Simulation summary

formula	symmetry	case	method	remark	result
InGaZnO₄ (amorphous, quench rate = 3 K/ps)	-	In atom (bonded to 5 O at 2.05 to 2.33 Å), defect-free, quenched sample 2	LAK on r2SCAN geometries	such values missed their lab check, which had only other elements; a learned potential made the glass	C_Q(¹¹⁵In) -180 MHz
the gas-phase dissociative ionization e⁻ + BCl2(NEtMe) → BCl(NEtMe)⁺ + Cl + 2 e⁻	-	-	r2SCAN-D4//ωB97X-D3(BJ)	not checked against measurements	0 K thermochemical limit for the reaction 11.38 eV
[TaF(OH)₄(H₂O)]⁰(aq)	-	octahedral, singlet	B3LYP-D4/C-PCM with 12 explicit outer waters	-	Ta–F bond length (avg.) 1.956 Å; average Ta–O(hydroxide) bond length 1.955 Å; mean Ta–O(water) bond distance 2.275 Å; no. of H-bonds donated to outer H₂O 6; number of H-bonds accepted from outer-shell waters 5
Al(CH₃)₃* on CH₃-precovered Ru(0001), 5.9 CH₃ nm⁻²	-	1.02 nm² cell	optB88-vdW//rev-vdW-DF2	the same calculation in rev-vdW-DF2 missed its lab check on clean surfaces; the layer rearranges into a higher form than its reference, and a lower one may exist	adsorption energy (negative values indicate binding) -1.25 eV
diamond cubic Si	Fd-3m	Zn on Si's site next to interstitial F, charge +1, spin 1, about Cs symmetry, nucleus: Si with 4 Si at 2.34 to 2.36 Å, 6.81 Å from the atom with the most spin, mean of 2 alike	hybrid DFT (HSE06)	the ground state is unsure; not fully relaxed; sensitive to the k-mesh; the isotropic part lacks core polarization	weakest principal silicon-29 hyperfine coupling -3.52 MHz; median-magnitude eigenvalue of A(²⁹Si) -3.84 MHz; ²⁹Si principal hyperfine coupling constant of largest magnitude -12.1 MHz
zinc-blende GeSi	F-43m	Cr on Si's site, ordered model, neutral, 2 unpaired electrons	DFT (PBEsol)	from a small supercell, whose images affect the defect strongly	separation between the chromium atom and each of its 4 nearest germanium atoms 2.41 Å; Cr–Ge bond-stretching force constant (4 nearest Ge neighbours) 7.3 eV/Å²
m-zirconium dioxide	-	O-site N, charge 0, spin 1/2, on the O site with 3 Zr at a mean 2.09 Å, about C1 symmetry, nucleus: Zr with 6 O at 2.04 to 2.27 Å and 1 N at 2.20 Å, 2.2 Å from the atom with the most spin	r2SCAN on HSE06 geometries	this charge is never the stable one; the isotropic part is numerically unsure by about 3 MHz; the isotropic part lacks core polarization; in a test radical the isotropic part was over 25% off the all-electron value	⁹¹Zr isotropic hyperfine coupling constant 10.9 MHz
gaseous SiF3Br	-	name: bromotrifluorosilane	B2GP-PLYP-D3(BJ)//ωB97X-D3(BJ)	-	vertical ionization energy 12.08 eV; adiabatic ionisation energy 11.49 eV
SrTiO₃ in the perovskite structure with 1 La and 1 Al substituting for Sr and Ti, respectively, per 4 f.u.	-	lowest arrangement found, (111) film clamped to the lattice of SrRuO3, space group P1, pseudocubic axes a ≤ b ≤ c	DFT (LDA)	not checked against measurements; functionals disagree on how polar it is; for one orientation of the dopants; the cell is polar, so this may be a frozen ferroelectric's response; omits the quantum motion that keeps real SrTiO3 non-polar; includes local shifts around the defects	polarization estimated from nominal ionic charges 2.2 μC/cm2
gas-phase dissociative ionization e⁻ + Mo(C4H6)(CO) → Mo(CO) + 1,3-C4H6⁺ + 2 e⁻	-	ligand: butadiene	r2SCAN-D4//ωB97X-D3(BJ)	not checked against measurements	0 K thermochemical limit for the reaction 11.47 eV
Ge-doped t-Hf₀.₅Zr₀.₅O₂ (P42/nmc, 25% Ge on cation sites)	-	stress-free, one quasi-random Hf12Zr12Ge8O64 cell	r2SCAN+rVV10	the tetragonal cell is distorted, and is tetragonal only on average	cell volume per cation 32.79 Å3
wurtzite AlN with B on 16.7% of the cation sites	-	(0001) film at -3% biaxial strain, one quasi-random Al40B8N48 cell, uniform polarization reversal through the layered hexagonal structure	DFT (r2SCAN)	the same calculation in r2SCAN+rVV10 missed its lab check; real films switch at far lower fields	intrinsic E_c from the steepest slope of the path (forward) 48.3 MV/cm; intrinsic coercive field for backward switching, from the steepest slope of the energy path 47.4 MV/cm
perovskite BaTiO₃ with 1 Sc and 1 Ta both substituting for Ti per 8 formula units	-	lowest arrangement found, stress-free, space group Cm, pseudocubic axes a ≤ b ≤ c, single domain at 0 K and fixed strain	DFT (LDA)	the same calculation in r2SCAN+rVV10 missed its lab check; the cell is polar, so this may be a frozen ferroelectric's response	minimum principal static relative permittivity 35.4; median eigenvalue of the static permittivity tensor ε_s 79.5; largest eigenvalue of the static dielectric tensor 88.9
GB diffusion of O in bcc Mo (along the Σ5(210)[001] STGB)	-	-	RPBE	the same calculation in r2SCAN missed its lab check	relative energy of substitutional O, referenced to the most stable O state there 0.42 eV; interstitial O energy relative to the most stable O site there 0.00 eV
HfO₂:Nb,N (P21/c monoclinic) with 12.5% cation-site Nb and 6.25% anion-site N	-	stress-free, one quasi-random Hf28Nb4O60N4 cell	HSE06 on r2SCAN+rVV10 geometries	not checked against measurements	ΔE vs. Pca2_1 -80.3 meV per formula unit
an adlayer of OH on Si-terminated IrSi(011) (axes b < a < c)	-	1.57 nm² cell	optB88-vdW//rev-vdW-DF2	not checked against measurements; the surface itself rearranges	adsorbate formation energy averaged over the layer, 10.2 nm⁻², with chemical potentials set by H₂O(g) and H₂(g) -0.81 eV
α-cristobalite SiO2(101) with 4.9 single silanols per nm²	-	Hf atom (in C12H15HfO; bonded to O and 10 C, and to O of the surface) of the adsorbed product of the step O-Hf(MeCp)2(OMe)* + H2O → O-Hf(MeCp)2(OH)* + MeOH (earlier: Hf(MeCp)2Me(OMe) binds at O-H and loses Me as CH4), coverage 0.61 per nm²	r2SCAN+rVV10	the product may have lower forms	Hf–O bond length 2.04 Å; minimum bond distance r_min(Hf–C) 2.48 Å; length of the longest hafnium–carbon bond 2.57 Å; Hf(adsorbate)-O(surface) bond distance 1.98 Å; vertical offset Δz from the highest non-H atom of the pre-adsorption surface 2.0 Å
am-Al₂O₃ with a surface F concentration of 7.2 at./nm²	-	F atom (bonded to 3 Al of the surface) of reacted HF (split into F (on Al) and H (on O)), coverage 0.90 per nm²	PBEsol ΔSCF on r2SCAN+rVV10 geometries	its lab check passed, but had no case like this; one small patch, and a learned potential made the glass; the surface is metastable, as it has a lower form; other products may be lower	F 1s binding energy (referenced to the vacuum level of the adsorbate-free surface, calibrated to one measured line) 693.18 eV
ionizing collision of an electron with a free TaCl₃(OH) molecule producing TaCl₂(OH) + Cl⁺ + 2e	-	-	B2GP-PLYP-D3(BJ)//ωB97X-D3(BJ)	not checked against measurements; a ground state's spin is unsure	0 K thermochemical limit for the reaction 17.20 eV
bare GaN(10-10)	-	surface Ga atom (bonded to 3 N, and to Cl of the adsorbate; level with the adsorbate-free surface's top heavy atom) beside reacted MoO2Cl2 (split into ClMoO2 (on Ga and N) and Cl (on Ga)), coverage 1.01 per nm²	HSE06 ΔSCF on r2SCAN+rVV10 geometries	its lab check passed, but had no case like this; other products may be lower	gallium 2p3/2 core-electron binding energy shift (ΔCEBE) from the same level in the substrate 1.00 eV
F(ads) on bare Ni(100), atomic adsorption	-	coverage 1.04 per nm²	rev-vdW-DF2	the same calculation in r2SCAN+rVV10 missed its lab check	E_ads (negative for stable adsorption) -4.19 eV; ΔE_ads relative to ½ F₂(g) -3.01 eV
pristine Cu(111)	-	reaction Ru(tmm)(CO)3 → Ru(tmm)(CO)2* + CO* (Ru(tmm)(CO)3 = tricarbonyl(trimethylenemethane)ruthenium) at a full inhibitor layer of CF3COOH (bound by CF3COOH → C2O2F3* + ½ H2; 6.1 per nm²), 1.48 nm² cell, gas at 10 Pa	transition-state theory on optB88-vdW//r2SCAN+rVV10	not checked against measurements; a surface atom is drawn up, over an unknown barrier; an unconfirmed saddle; with estimated vibrations	log k (base 10, k in s⁻¹) for the surface reaction from the adsorbed state at 250 °C -4.2
amorphous In-Ga oxide (In:Ga = 2:1)	-	O atom (bonded to 2 In and 1 Ga; 3.96 Å from the defect) at interstitial H (charge -1; as a hydroxyl; nearest metals In at 2.5 Å, Ga at 2.5 Å, In at 2.6 Å, In at 2.6 Å and In at 2.9 Å)	DFT (r2SCAN)	such values missed their lab check; a learned potential made the glass; it may ionize in a larger cell; metals trap two of the electrons, and in HSE06 such forms are almost never as stable as charge +1; includes a lasting rearrangement of the glass	¹⁷O NMR quadrupolar coupling parameter C_Q 4.56 MHz; asymmetry parameter η of the electric field gradient tensor 0.43
a-InGaZnO (In:Ga:Zn = 4:1:1)	-	Zn atom (bonded to 4 O; 3.64 Å from the defect) at an O vacancy holding one H (charge +1; as H on metal; the missing O was bonded to 2 In and 2 Ga; nearest metals Ga at 1.8 Å, Ga at 2.0 Å, In at 2.3 Å, In at 2.4 Å and Ga at 3.4 Å)	DFT (r2SCAN)	such values missed their lab check; a learned potential made the glass	⁶⁷Zn NQCC (C_Q) -26.5 MHz; asymmetry parameter η of the electric field gradient tensor 0.87